TiSn2Si3O12 (P2), biaxially strained by +2% in the (100) plane, cell otherwise fixed
functional: PBEsol
CBM effective mass: 0.91 mₑ